{"compound": "B2 ZrRu", "system": "n-type carriers", "method": "HSE06+SOC", "absolute Seebeck coefficient S(T = 900 K) at doping level N = 1e+18 cm⁻³ [μV/K]": 12, "absolute Seebeck coefficient S(T = 900 K) at doping level N = 1e+19 cm⁻³ [μV/K]": 12, "absolute Seebeck coefficient S(T = 900 K) at doping level N = 1e+20 cm⁻³ [μV/K]": 11, "absolute Seebeck coefficient S(T = 900 K) at doping level N = 1e+21 cm⁻³ [μV/K]": 10}
{"compound": "rock-salt PbSe", "space_group": "Fm-3m", "system": "holes", "method": "r2SCAN+SOC", "remark": "The undoped crystal's own electrons and holes change the coefficient by 10 μV/K or more up to 10¹⁸ per cm³ at 300 K, up to 10¹⁹ at 600 K and up to 10²⁰ at 900 K, and the second set's often at heavier doping and lower temperature too. Those values hang on the gap, and on giving electrons and holes the same relaxation time. r2SCAN usually makes a gap too narrow. HSE06 gives these bands a gap of 0.14 eV", "absolute Seebeck coefficient S(T = 900 K) at doping level N = 1e+18 cm⁻³ [μV/K]": 10, "absolute Seebeck coefficient S(T = 900 K) at doping level N = 1e+19 cm⁻³ [μV/K]": 97, "absolute Seebeck coefficient S(T = 900 K) at doping level N = 1e+20 cm⁻³ [μV/K]": 207, "absolute Seebeck coefficient S(T = 900 K) at doping level N = 1e+21 cm⁻³ [μV/K]": 128}
{"compound": "CsCd(NO2)3", "space_group": "R3, No. 146", "system": "hole carriers", "method": "HSE06+SOC", "absolute Seebeck coefficient S(T = 900 K) at doping level N = 1e+18 cm⁻³ [μV/K]": 796, "absolute Seebeck coefficient S(T = 900 K) at doping level N = 1e+19 cm⁻³ [μV/K]": 598, "absolute Seebeck coefficient S(T = 900 K) at doping level N = 1e+20 cm⁻³ [μV/K]": 400, "absolute Seebeck coefficient S(T = 900 K) at doping level N = 1e+21 cm⁻³ [μV/K]": 200}
{"compound": "YBi(AsO4)2", "space_group": "I-4m2, No. 119", "system": "hole carriers", "method": "r2SCAN+SOC", "absolute Seebeck coefficient S(T = 900 K) at doping level N = 1e+18 cm⁻³ [μV/K]": 702, "absolute Seebeck coefficient S(T = 900 K) at doping level N = 1e+19 cm⁻³ [μV/K]": 504, "absolute Seebeck coefficient S(T = 900 K) at doping level N = 1e+20 cm⁻³ [μV/K]": 307, "absolute Seebeck coefficient S(T = 900 K) at doping level N = 1e+21 cm⁻³ [μV/K]": 120}
{"compound": "langasite-type Ba3Ga3TaSi2O14", "system": "hole carriers", "method": "HSE06+SOC", "absolute Seebeck coefficient S(T = 900 K) at doping level N = 1e+18 cm⁻³ [μV/K]": 811, "absolute Seebeck coefficient S(T = 900 K) at doping level N = 1e+19 cm⁻³ [μV/K]": 613, "absolute Seebeck coefficient S(T = 900 K) at doping level N = 1e+20 cm⁻³ [μV/K]": 415, "absolute Seebeck coefficient S(T = 900 K) at doping level N = 1e+21 cm⁻³ [μV/K]": 218}
{"compound": "GeAs4Se7", "space_group": "P-3m1, No. 164", "system": "hole carriers", "method": "r2SCAN+SOC", "remark": "The undoped crystal's own electrons and holes change the coefficient by 10 μV/K or more up to 10¹⁹ per cm³ at 600 K and up to 10²⁰ at 900 K, and the second set's often at heavier doping and lower temperature too. Those values, of which some even have their sign reversed, hang on the gap, and on giving electrons and holes the same relaxation time. r2SCAN usually makes a gap too narrow. HSE06 gives these bands a gap of 0.66 eV", "absolute Seebeck coefficient S(T = 900 K) at doping level N = 1e+18 cm⁻³ [μV/K]": -29, "absolute Seebeck coefficient S(T = 900 K) at doping level N = 1e+19 cm⁻³ [μV/K]": 161, "absolute Seebeck coefficient S(T = 900 K) at doping level N = 1e+20 cm⁻³ [μV/K]": 310, "absolute Seebeck coefficient S(T = 900 K) at doping level N = 1e+21 cm⁻³ [μV/K]": 133}
{"compound": "YAlS3", "space_group": "Pnma", "system": "electrons", "method": "HSE06+SOC", "absolute Seebeck coefficient S(T = 900 K) at doping level N = 1e+18 cm⁻³ [μV/K]": -752, "absolute Seebeck coefficient S(T = 900 K) at doping level N = 1e+19 cm⁻³ [μV/K]": -554, "absolute Seebeck coefficient S(T = 900 K) at doping level N = 1e+20 cm⁻³ [μV/K]": -356, "absolute Seebeck coefficient S(T = 900 K) at doping level N = 1e+21 cm⁻³ [μV/K]": -165}
{"compound": "BaAu2SnS4", "space_group": "I222", "system": "holes", "method": "r2SCAN+SOC", "remark": "The undoped crystal's own electrons and holes change the coefficient by 10 μV/K or more up to 10¹⁸ per cm³ at 900 K, and the second set's often at heavier doping and lower temperature too. Those values hang on the gap, and on giving electrons and holes the same relaxation time. r2SCAN usually makes a gap too narrow. HSE06 gives these bands a gap of 1.46 eV", "absolute Seebeck coefficient S(T = 900 K) at doping level N = 1e+18 cm⁻³ [μV/K]": 566, "absolute Seebeck coefficient S(T = 900 K) at doping level N = 1e+19 cm⁻³ [μV/K]": 388, "absolute Seebeck coefficient S(T = 900 K) at doping level N = 1e+20 cm⁻³ [μV/K]": 198, "absolute Seebeck coefficient S(T = 900 K) at doping level N = 1e+21 cm⁻³ [μV/K]": 55}